Calculated properties

Within r²SCAN-D4//PBE0-D3(BJ), the gas-phase reaction SiCl3(OMe) → SiCl2(OMe) + Cl is found to have a bond dissociation enthalpy at 298 K of 456.3 kJ/mol.
the gas-phase reaction Co(CO)2(NO)(py) → Co(CO)2(NO) + pyridine (py: pyridine) was studied in ωB97M-V//PBE0-D3(BJ) (remark: this method missed its lab check; spin-contaminated), where its bond dissociation enthalpy at 298 K equals 103.1 kJ/mol, its Gibbs energy of reaction at 298 K and 1 bar equals 52 kJ/mol, its Gibbs energy of reaction at 500 K and 1 bar equals 15 kJ/mol and its Gibbs energy of reaction at 700 K and 1 bar equals -21 kJ/mol.
the gas-phase reaction La(tBu)3 → La(tBu)2 + tBu was studied in ωB97M-V//PBE0-D3(BJ) (remark: not checked against measurements), where its bond dissociation enthalpy at 298 K equals 240.7 kJ/mol, its Gibbs energy of reaction at 298 K and 1 bar equals 183 kJ/mol, its Gibbs energy of reaction at 500 K and 1 bar equals 142 kJ/mol and its Gibbs energy of reaction at 700 K and 1 bar equals 102 kJ/mol.
the gas-phase reaction Zr(NHMe)4 → Zr(NHMe)3 + NHMe was studied in r²SCAN-D4//PBE0-D3(BJ) (remark: not checked against measurements), where its bond dissociation enthalpy at 298 K equals 355.1 kJ/mol.
the gas-phase reaction GeMe3(SH) → GeMe3 + SH was studied in CCSD(T)//PBE0-D3(BJ) (remark: not checked against measurements), where its bond dissociation enthalpy at 298 K equals 349.1 kJ/mol.
Within ωB97M-V//PBE0-D3(BJ), the gas-phase reaction V(NtBu)F3 → V(NtBu)F2 + F is found to have a bond dissociation enthalpy at 298 K of 474.6 kJ/mol, a Gibbs energy of reaction at 298 K and 1 bar of 427 kJ/mol, a Gibbs energy of reaction at 500 K and 1 bar of 394 kJ/mol and a Gibbs energy of reaction at 700 K and 1 bar of 361 kJ/mol.
Within ωB97M-V//PBE0-D3(BJ), the gas-phase reaction Ti(OH)4 → Ti(OH)3 + OH (remark: not checked against measurements) is found to have a bond dissociation enthalpy at 298 K of 424.6 kJ/mol, a Gibbs energy of reaction at 298 K and 1 bar of 377 kJ/mol, a Gibbs energy of reaction at 500 K and 1 bar of 346 kJ/mol and a Gibbs energy of reaction at 700 K and 1 bar of 315 kJ/mol.
the gas-phase reaction TaF → Ta + F was studied in r²SCAN-D4//PBE0-D3(BJ) (remark: spin-orbit coupling is treated only roughly; the program warned about an electronic state), where its bond dissociation enthalpy at 298 K equals 563.6 kJ/mol.
the gas-phase reaction WF5I → WF5 + I was studied in PBE0-D3(BJ), where its bond dissociation enthalpy at 298 K equals 171.9 kJ/mol and its reaction entropy at 298 K and 1 bar equals 156 J/(mol K).
Within ωB97M-V//PBE0-D3(BJ), the gas-phase reaction SiMe3(OtBu) → SiMe3 + OtBu (remark: not checked against measurements) is found to have a bond dissociation enthalpy at 298 K of 497.3 kJ/mol, a Gibbs energy of reaction at 298 K and 1 bar of 442 kJ/mol, a Gibbs energy of reaction at 500 K and 1 bar of 403 kJ/mol and a Gibbs energy of reaction at 700 K and 1 bar of 364 kJ/mol.
Within ωB97M(2)//PBE0-D3(BJ), the gas-phase reaction In(iPr-amd) → In + iPr-amd (iPr-amd: N,N'-diisopropylacetamidinato) (remark: not checked against measurements; spin-orbit coupling is treated only roughly) is found to have a bond dissociation enthalpy at 298 K of 325.6 kJ/mol.
the gas-phase reaction AuMe3(SMe2) → AuMe3 + Me2S was studied in CCSD(T)//PBE0-D3(BJ), where its bond dissociation enthalpy at 298 K equals 116.9 kJ/mol.
the gas-phase reaction InMe(OH)2 → InMe(OH) + OH was studied in PBE0-D3(BJ) (remark: not checked against measurements), where its bond dissociation enthalpy at 298 K equals 351.4 kJ/mol and its reaction entropy at 298 K and 1 bar equals 153 J/(mol K).
the gas-phase reaction Cu(hfac)(vtms) → Cu(vtms) + hfac (hfac: hexafluoroacetylacetonato, vtms: vinyltrimethylsilane) was studied in PBE0-D3(BJ) (remark: not checked against measurements), where its bond dissociation enthalpy at 298 K equals 487.8 kJ/mol and its reaction entropy at 298 K and 1 bar equals 231 J/(mol K).
the gas-phase reaction MgCl(NHMe) → MgCl + NHMe was studied in PBE0-D3(BJ) (remark: not checked against measurements), where its bond dissociation enthalpy at 298 K equals 284.2 kJ/mol and its reaction entropy at 298 K and 1 bar equals 148 J/(mol K).
Within PBE0-D3(BJ), the gas-phase reaction TeBr2 → TeBr + Br (remark: spin-orbit coupling is treated only roughly) is found to have a bond dissociation enthalpy at 298 K of 204.4 kJ/mol and a reaction entropy at 298 K and 1 bar of 114 J/(mol K).
the gas-phase reaction YCl3(PMe3) → YCl3 + PMe3 was studied in ωB97M-V//PBE0-D3(BJ) (remark: not checked against measurements), where its bond dissociation enthalpy at 298 K equals 136.9 kJ/mol, its Gibbs energy of reaction at 298 K and 1 bar equals 92 kJ/mol, its Gibbs energy of reaction at 500 K and 1 bar equals 58 kJ/mol and its Gibbs energy of reaction at 700 K and 1 bar equals 25 kJ/mol.
the gas-phase reaction SeMe(NEtMe) → SeMe + NEtMe was studied in r²SCAN-D4//PBE0-D3(BJ) (remark: not checked against measurements), where its bond dissociation enthalpy at 298 K equals 178.2 kJ/mol.
Within PBE0-D3(BJ), the gas-phase reaction Cr(dmap)3 → Cr(dmap)2 + dmap (dmap: 1-dimethylamino-2-propoxo) (remark: not checked against measurements) is found to have a bond dissociation enthalpy at 298 K of 257.7 kJ/mol and a reaction entropy at 298 K and 1 bar of 250 J/(mol K).
Within r²SCAN-D4//PBE0-D3(BJ), the gas-phase reaction Zr(NMe2)(OMe)3 → Zr(NMe2)(OMe)2 + OMe (remark: not checked against measurements) is found to have a bond dissociation enthalpy at 298 K of 440.4 kJ/mol.
Within PBE0-D3(BJ), the gas-phase reaction BBr3(py) → BBr3 + pyridine (py: pyridine) (remark: this method missed its lab check) is found to have a bond dissociation enthalpy at 298 K of 125.9 kJ/mol and a reaction entropy at 298 K and 1 bar of 170 J/(mol K).
Within ωB97M-V//PBE0-D3(BJ), the gas-phase reaction Cr(CO)5(N2) → Cr(CO)5 + N2 (remark: this method missed its lab check) is found to have a bond dissociation enthalpy at 298 K of 78.9 kJ/mol, a Gibbs energy of reaction at 298 K and 1 bar of 35 kJ/mol, a Gibbs energy of reaction at 500 K and 1 bar of 4 kJ/mol and a Gibbs energy of reaction at 700 K and 1 bar of -27 kJ/mol.
Within CCSD(T)//PBE0-D3(BJ), the gas-phase reaction NbF5(OH2) → NbF5 + H2O (remark: not checked against measurements) is found to have a bond dissociation enthalpy at 298 K of 81.3 kJ/mol.
the gas-phase reaction Cr(PF3)5 → Cr(PF3)4 + PF3 was studied in CCSD(T)//PBE0-D3(BJ), where its bond dissociation enthalpy at 298 K equals 173.8 kJ/mol.